Computed values

orthorhombic CsKAuBi in Ama2 / AM05 / ΔE_mix vs. Cmcm Cs2AuBi and Cmcm K2AuBi 12.63 meV atom⁻¹